Calculated properties

According to r2SCAN+rVV10, the band of the O-H stretch of weakly hydrogen-bonded OH bonded to Si (the lower in wavenumber of 2 such; one mode per cell) at the reacting site before the step O-MoCl4* + H2O → O-MoCl3(OH)* + HCl (earlier: MoCl5 binds at O-H and loses Cl as HCl) on α-cristobalite SiO2(101) with a single-silanol density of 4.9 nm⁻² (1.6 nm² per periodic cell) (remark: such values missed their lab check in r2SCAN+rVV10) has a harmonic wavenumber of 3636 cm-1 and a harmonic wavenumber with D in place of H of 2650 cm-1. At the DFT-PBEsol level, the band of the scissor of SiH2 bonded to C and Si (one mode per cell) at the reacting site before the step SiH2CH3* → SiH* + CH4(g) (at two bonded surface atoms (Si-SiH2CH3 and Si-H)) on otherwise H-covered Si(110) (1.3 nm² cell) shows a harmonic wavenumber of 878 cm-1. According to HSE06 at r2SCAN's lattice, a C-on-Si antisite defect (CSi) in 4H-carborundum (4H polytype, charge 0, C3v symmetry, local vibrational mode: the 2nd highest of 3, 2-fold degenerate, in a phonon gap) (remark: its lab check passed, but had no case like this) has a harmonic wavenumber of 725 cm-1. According to r2SCAN+rVV10, the band of the torsion of OH bonded to Hf (the lower in wavenumber of 2 such; one mode per cell) on amorphous HfO2 with 6.7 OH per nm² (1.2 nm² cell) (remark: such values missed their lab check in r2SCAN+rVV10; one small patch, and a learned potential made the glass; less sure, as it couples to atoms that were held) has a harmonic wavenumber of 382 cm-1. At the r2SCAN+rVV10 level, the band of the antisymmetric N-H stretch of NH2 bonded to Si (the lower in wavenumber of 2 such; 2 modes per cell) on a-Si3N4 with 4.3 NH2 sites/nm² and 4.3 NH sites/nm² (1.2 nm² per periodic cell) (remark: such values missed their lab check in r2SCAN+rVV10; one small patch, and a learned potential made the glass) shows a harmonic wavenumber (intensity-weighted mean) of 3564 cm-1, an anharmonic wavenumber (Morse estimate) of 3407 cm-1 and a harmonic wavenumber with D in place of H of 2624 cm-1.